{"compound": "InGaAs2", "system": "recoiling Ga atom, CuAu-ordered zinc blende structure, bonded to 4 As, 144-atom cell at 0 K, kicked about 3° off [111], 5° from pointing at a bonded neighbour, on a line that passes 0.2 Å from the As atom 2.5 Å ahead, one trajectory after a recoil of 13.1 eV", "method": "r2SCAN molecular dynamics", "kinetic energy of the struck atom (at 57.5 fs) [eV]": 0.66, "kinetic energy of the struck atom (at 87.9 fs) [eV]": 0.23, "kinetic energy of the struck atom (at 131 fs) [eV]": 0.04, "kinetic energy of the struck atom (at 196.89 fs) [eV]": 0.10, "kinetic energy of the struck atom (at 294.39 fs) [eV]": 0.08, "kinetic energy of the struck atom (at 436.89 fs) [eV]": 0.13}